According to RPBE, F in hcp Ru at the symmetric tilt grain boundary with boundary plane (10-11) and rotation axis [1-210] (areal solute density 1/0.66 nm⁻²) (remark: the same calculation in r2SCAN missed its lab check) has a lowest segregation energy, referenced to a substitutional site in bulk Ru (negative values favour segregation) of -0.70 eV.